tetragonal RaBa2Cl6 in I4/mmm by r²SCAN0 → volume 33.6 Å³ per atom
tetragonal LiMg2InTe4 in I-4 by HSEsol → volume 32.7 Å³ per atom